Calculated properties

Formula	Space group	System	Theory	Total energy per atom referenced to zero strain [meV per atom]	Half-trace of the in-plane stress tensor (compression negative) [GPa]
Ti3Sn	Pm-3m	+2.4% biaxial strain in the (110) plane	PET-OMat-S (machine-learned potential)	9.854	3.825